formula & space group & system & theory & result \\
\hline
NiAs-type niobium monosulfide & - & at 7.5 GPa & HSE12s & computed energy band gap 0.0 eV \\
Ti3Ta2AlC2 & P3m1 & - & r2SCAN & mass per unit volume 8.050 g/cm3; average nearest-neighbor distance 2.335 Å; unit-cell parameter a 3.052 Å; c 14.23 Å; mean distance between the Ti site and its first-shell neighbors 2.718 Å \\
W2CoPd4Cu & P4/mmm & - & TM & electronic DOS in a window of about ±0.2 eV centered on the Fermi energy 1.163 states/eV per atom; spin polarization near the Fermi level 33.98 %; maximum site-projected spin moment 1.408 μB \\
yttrium monosulfide (YS) & F$\bar{4}$3m & - & PBEsol & formation energy from the elements -1.7 eV/atom \\